Simulation summary

compound; space group; case; functional; remark; result
Ir1 Mo8 Nb4 Rh3; Cm, no. 8; -; r²SCAN+SOC; -; D(E) averaged from about 0.4 eV below to about 0.4 eV above E_F 1.022 states/eV per atom
Ir8 Ni3; C2/m, no. 12; -0.75% [001] uniaxial strain; optB88-vdW; -; D(E) averaged from about 0.4 eV below to about 0.4 eV above E_F 1.203 states/eV per atom
Pd1 Sn1 Ta6; P3, no. 143; -; r²SCAN; doubtful: the average over energy may be far from the value at the Fermi level itself, and can even change the other way; D(E) averaged from about 0.4 eV below to about 0.4 eV above E_F 0.951 states/eV per atom
Co1 Ni3 Sn6 Y1; Cm, no. 8; -1% (001) biaxial strain; r²SCAN; -; "D(E) averaged from about 0.4 eV below to about 0.4 eV above E_F 0.533 states/eV per atom; E(ε) − E(0) 1.117 meV per atom; average in-plane stress (σ_xx + σ_yy)/2 (tensile > 0) -0.938 GPa"